First-principles data

Task: estimate the HSE06-D3(BJ)//r2SCAN+rVV10 result for an inhibitor layer of trimethoxy(propyl)silane (bound by Si(nPr)(OMe)3 + H* → SiC5H13O2* + CH4O) on methylated amorphous SiO2 (a model of SiOCH), with 2.8 Si-CH3 and 1.4 OH per nm² (1.45 nm² cell) (remark: r2SCAN+rVV10 missed its lab check on layers' densities and losses; another form might fill its gaps; one patch of a glass that a learned potential made; the slab may have a lower form; this layer may not form).
Answer: reaction energy per added molecule (from 0 to 0.7 per nm²) -0.88 eV and reaction energy per added molecule (from 0.7 to 1.4 per nm²) 0.55 eV

Q: What does RPBE//r2SCAN+rVV10 give for an inhibitor layer of methanesulfonic acid (bound by MeSO3H → CH3SO3* + ½ H2) on W(110) (clean surface) (1.48 nm² supercell) (remark: r2SCAN+rVV10 missed its lab check on layers' densities and losses)?
A: The reaction energy per added molecule (from 0 to 0.7 per nm²) is -1.35 eV, the reaction energy per added molecule (from 0.7 to 1.3 per nm²) is -1.21 eV, the reaction energy per added molecule (from 1.3 to 2 per nm²) is -1.07 eV, the reaction energy per added molecule (from 2 to 2.7 per nm²) is -1.11 eV, the reaction energy per added molecule (from 2.7 to 3.4 per nm²) is -1.24 eV and the reaction energy per added molecule (from 3.4 to 4 per nm²) is -0.97 eV.

Q: What does optB88-vdW//r2SCAN+rVV10 give for an inhibitor layer of N,N-dimethylaniline (bound by PhNMe2 → C8H10N* + ½ H2) on Mo(110) (clean surface) (1.54 nm² supercell) (remark: r2SCAN+rVV10 missed its lab check on layers' densities and losses; its electronic state is in doubt)?
A: The reaction energy per added molecule (from 2 to 2.6 per nm²) is 0.72 eV.

Q: What does BEEF-vdW on rev-vdW-DF2 geometries give for an ordered monolayer of the phosphonic acid C10H6F17O3P (R-PO(OH)2 → RPO3H* + H*, R = 1H,1H,2H,2H-perfluorodecyl, H* on a surface anion) on pristine m-HfO2(001) (remark: not checked against measurements; a small difference, which magnifies errors; at one density or more, includes a rearrangement of the surface; at one density or more, protons moved, so the layer isn't quite the equation's product)?
A: The reaction energy per added molecule (on going from 2.53 to 3.79 per nm², negative if favourable) is -3.1 eV.